α-Al2O3 (R-3c), C on Al's site next to La on Al's site, charge -1 by r2SCAN (remark: such values missed their lab check) → O 1s EB(defective) − EB(pristine) in the initial-state picture for an atom 1.1 Å from the defect centre 0.98 eV, initial-state ΔEB(O 1s), defective minus perfect crystal, for a single atom 2.3 Å from the defect centre (lower signed value of 2 site types there) -1.72 eV, O 1s BE(defective) − BE(pristine), initial state only, single atom, higher-valued of 2 kinds of site at 2.3 Å from the defect centre -1.15 eV, O 1s EB(defective) − EB(pristine) in the initial-state picture for an atom 2.6 Å from the defect centre -0.79 eV, O 1s EB(defective) − EB(pristine) in the initial-state picture for an atom 2.7 Å from the defect centre 1.56 eV, initial-state ΔEB(O 1s), defective minus perfect crystal, for a single atom 2.8 Å from the defect centre (lower signed value of 2 site types there) -0.99 eV
rhombohedral LAO, H_i-H_i, charge +2 by r2SCAN (remark: such values missed their lab check) → mean initial-state O 1s binding energy shift of 2 atoms at 1.6 Å from the defect centre, relative to the pristine crystal 0.56 eV, mean initial-state O 1s binding energy shift of 2 atoms at 2.1 Å from the defect centre, relative to the pristine crystal 2.05 eV, mean initial-state O 1s binding energy shift of 2 atoms at 3.2 Å from the defect centre, relative to the pristine crystal 0.27 eV, mean initial-state O 1s binding energy shift of 2 atoms at 3.4 Å from the defect centre, relative to the pristine crystal 0.26 eV
beta-gallium(III) oxide, Zr_Ga-O_i, charge -1, on the Ga site with 6 O at 1.94 to 2.07 Å by r2SCAN (remark: such values missed their lab check) → initial-state O 1s core-level binding energy shift relative to the pristine crystal, averaged over 2 atoms at 3.1 Å from the defect center (higher value of 2 inequivalent site types at that distance) -0.47 eV, mean initial-state O 1s binding energy shift of 2 atoms at 3.5 Å from the defect centre, relative to the pristine crystal -0.48 eV
HfSiO4 (I41/amd), P on Si's site next to a vacancy of O, charge -3 by r2SCAN (remark: such values missed their lab check) → O 1s EB(defective) − EB(pristine) in the initial-state picture for an atom 1.5 Å from the defect centre -0.80 eV, O 1s EB(defective) − EB(pristine) in the initial-state picture for an atom 2.1 Å from the defect centre -2.63 eV, O 1s EB(defective) − EB(pristine) in the initial-state picture for an atom 2.2 Å from the defect centre -2.45 eV, initial-state ΔEB(O 1s), defective minus perfect crystal, for a single atom 3.2 Å from the defect centre (lower signed value of 2 site types there) -0.95 eV, O 1s BE(defective) − BE(pristine), initial state only, single atom, higher-valued of 2 kinds of site at 3.2 Å from the defect centre -0.86 eV, O 1s EB(defective) − EB(pristine) in the initial-state picture for an atom 3.3 Å from the defect centre -0.76 eV
monoclinic hafnia (P21/c), Si_Hf-Li_i, charge -1 by r2SCAN (remark: such values missed their lab check) → O 1s EB(defective) − EB(pristine) in the initial-state picture for an atom 3.1 Å from the defect centre -0.23 eV, O 1s EB(defective) − EB(pristine) in the initial-state picture for an atom 3.9 Å from the defect centre -0.23 eV, O 1s EB(defective) − EB(pristine) in the initial-state picture for an atom 4.0 Å from the defect centre -0.53 eV
bixbyite yttria, Zr_Y-H_i, charge 0, on the Y site with 6 O at 2.28 Å by r2SCAN (remark: such values missed their lab check) → O 1s EB(defective) − EB(pristine) in the initial-state picture for an atom 0.9 Å from the defect centre 0.28 eV, O 1s EB(defective) − EB(pristine) in the initial-state picture for an atom 2.4 Å from the defect centre 0.36 eV, O 1s EB(defective) − EB(pristine), initial state only, single atom, 3rd highest value of 3 kinds of site at 2.8 Å from the defect centre -0.11 eV, initial-state O 1s core-level shift (ΔBE) from pristine bulk for one atom in the shell 2.8 Å from the defect center, ranked 2nd of the shell's 3 site classes by decreasing value -0.03 eV, initial-state O 1s BE shift vs. pristine bulk (one atom at 2.8 Å from the defect center, highest-valued of 3 distinct environments there) 0.38 eV, O 1s EB(defective) − EB(pristine) in the initial-state picture for an atom 3.3 Å from the defect centre 0.37 eV
bixbyite scandia, Mg_Sc-H_i, charge 0, on the Sc site with 6 O at 2.08 to 2.16 Å by r2SCAN (remark: such values missed their lab check) → mean initial-state O 1s binding energy shift of 2 atoms at 3.5 Å from the defect centre, relative to the pristine crystal 0.06 eV, O 1s EB(defective) − EB(pristine) in the initial-state picture for an atom 3.9 Å from the defect centre 0.03 eV
HZO (HfZrO4) (Pc), Ga_Hf-Ti_Hf, polar orthorhombic phase, Hf and Zr in alternate (001) planes, charge -1 by r2SCAN (remark: such values missed their lab check) → O 1s BE(defective) − BE(pristine), initial state only, single atom, higher-valued of 2 kinds of site at 3.9 Å from the defect centre -0.08 eV, O 1s EB(defective) − EB(pristine) in the initial-state picture for an atom 4.2 Å from the defect centre -0.59 eV, O 1s EB(defective) − EB(pristine) in the initial-state picture for an atom 6.4 Å from the defect centre -0.23 eV
monoclinic ZrO2 (P21/c), Ta on Zr's site next to interstitial O, charge -1 by r2SCAN (remark: such values missed their lab check) → O 1s BE(defective) − BE(pristine), initial state only, single atom, higher-valued of 2 kinds of site at 3.5 Å from the defect centre -0.08 eV, mean initial-state O 1s binding energy shift of 2 atoms at 4.1 Å from the defect centre, relative to the pristine crystal -0.30 eV, O 1s EB(defective) − EB(pristine) in the initial-state picture for an atom 4.5 Å from the defect centre -0.26 eV, O 1s EB(defective) − EB(pristine) in the initial-state picture for an atom 4.9 Å from the defect centre -0.26 eV, O 1s EB(defective) − EB(pristine) in the initial-state picture for an atom 5.1 Å from the defect centre -0.39 eV